DFT results

CaAl2Si2 [P-3m1] by HSE06 → theoretical VBM–CBM gap 0.00 eV; vs observed: band gap 0 eV (CaAl2Si2 type, a metal, no gap)
La2SbTe [R-3m] by r2SCAN+rVV10 → theoretical VBM–CBM gap 0.00 eV
K2ReN3 [Cmcm] by DD-r2SCANH with spin-orbit coupling → theoretical VBM–CBM gap 2.00 eV
LiNbO3-type ZnTiO3 [R3c] by HSEsol → theoretical VBM–CBM gap 4.61 eV; vs observed: ZnTiO3 (R-3): band gap 3.06 eV
VIrSi [F-43m] by HSE06 → theoretical VBM–CBM gap 1.15 eV
Si3BAs5 [C2/m] by HSE06 → theoretical VBM–CBM gap 0.90 eV
BeSiSe3 [Cc] by r2SCAN → theoretical VBM–CBM gap 1.80 eV
In4ON3 [I-42m] by r2SCAN+rVV10 → theoretical VBM–CBM gap 0.00 eV
BeGa2O4 [Pnma] by HSE06 → theoretical VBM–CBM gap 5.39 eV
HgSi2O5 [P21/c] by r2SCANh → theoretical VBM–CBM gap 4.78 eV
cubic mercury difluoride by r2SCAN → theoretical VBM–CBM gap 1.50 eV
Hg2TaNbH2S4 [P-6m2] by HSE06 → theoretical VBM–CBM gap 0.45 eV
Lu2Cu4O5 [P21/m] by r2SCAN → theoretical VBM–CBM gap 0.81 eV
strontium tellurite [Pbcn] by r2SCANh → theoretical VBM–CBM gap 4.43 eV
Ag3Ir5S9 [C2/m] by HSE06 → theoretical VBM–CBM gap 0.61 eV
Mg2Sn(CN2)N2 [P-3m1] by DD-r2SCANH with spin-orbit coupling → theoretical VBM–CBM gap 4.72 eV